[r2SCAN+rVV10] interstitial H at the coincidence interface of Al-terminated θ-CuAl2(001) with two sheets of graphene, one solute atom per 1.08 nm², matched at 3:20 surface cells, rotated by 15°, graphene strained by 3.5% and -0.4% (remark: the same calculation in r2SCAN missed its lab check; an idealized interface, with no sites tried inside the graphene): Rice-Wang strengthening energy per solute atom (negative if embrittling) with the solute on the graphene fracture surface = 1.52 eV, change in the work of separation per area (solute on the graphene fracture surface) = 0.23 J/m²
[PBE0-D3(BJ)] gas-phase reaction Al(NEt2)3 + H2S → Al(NEt2)2(SH) + HNEt2 (remark: not checked against measurements; the reactants first form a complex; the barrier from the reactants' complex may be much higher): single-step enthalpy barrier at 298 K from separated reactants = -23.9 kJ mol⁻¹, entropic term ΔS‡ of the one-step barrier at 298 K and 1 bar, measured from separated reactants = -162 J/(mol K)
[binary-encounter-Bethe (BEB) theory on Hartree-Fock orbitals with an ωB97M-V threshold] gaseous ZrH2F, name: fluorodihydridozirconium (remark: not checked against measurements; Hartree-Fock's electronic state may differ from DFT's): k_iz (Maxwellian, T_e = 2 eV) = 3.8e-16 m³/s, k_iz (Maxwellian, T_e = 3 eV) = 2.3e-15 m³/s, k_iz (Maxwellian, T_e = 5 eV) = 1.2e-14 m³/s, k_iz (Maxwellian, T_e = 10 eV) = 5.3e-14 m³/s
[PBEsol ΔSCF on r2SCAN+rVV10 geometries] α-cristobalite SiO2(101) with 4.9 single silanols per nm², surface O atom (bonded to H and Si, and to Al of the adsorbate; donating an H bond to O; level with the adsorbate-free surface's top heavy atom) beside intact adsorbed Al(OMe)3, coverage 0.61 per nm² (remark: its lab check passed, but had no case like this): binding energy E_b of the oxygen 1s level with respect to the vacuum level of the surface without adsorbates (calibrated to one measured line) = 539.89 eV, oxygen 1s core-electron binding energy shift (ΔCEBE) from the same level in the substrate = 1.95 eV
[one-shot HSE06 on r2SCAN+rVV10 orbitals and geometries] free-standing (211) slab of antipolar orthorhombic (Pbca) Hf₀.₅Zr₀.₅O₂ with 2 cation layers, indexed on a 10.0 × 5.2 × 5.1 Å cell, Hf and Zr in alternate planes, bare (remark: this method missed its lab check; it may have no barrier to the lower form; only metastable; the k-mesh can miss a band edge): ionisation potential from the bulk valence band maximum at the higher-vacuum-level face = 8.15 eV, IP (bulk VBM, lower-vacuum-level side) = 8.12 eV
[PBEsol] HfO₂ in the polar orthorhombic Pca2_1 phase, (011) film at -3% biaxial strain, uniform polarization reversal with oxygen crossing the cation planes, through Pbcm (remark: not checked against measurements): spontaneous polarisation along c, taken as half the switched charge = 65.8 μC/cm2
[r2SCAN with semicore states] amorphous phase of In-Ga-Zn-O with 4:2:3 cation stoichiometry, Ga atom (bonded to 4 O at 1.79 to 1.94 Å), defect-free, quenched sample 5 (remark: such values missed their lab check; a learned potential made the glass): gallium-71 quadrupolar coupling C_Q = -25.9 MHz
[harmonic transition-state theory on RPBE//rev-vdW-DF2] CH₃N(ads) → CH₂N(ads) + H(ads) on Al-terminated θ-phase CuAl₂(001): log10 of the forward rate coefficient in s⁻¹ at 200 °C = -0.7, log10 of the forward rate coefficient in s⁻¹ at 300 °C = 1.6, log10 of the forward rate coefficient in s⁻¹ at 400 °C = 3.3, common logarithm of the rate constant of the back reaction in s⁻¹ per site, at 300 °C and unit coverages = 8.1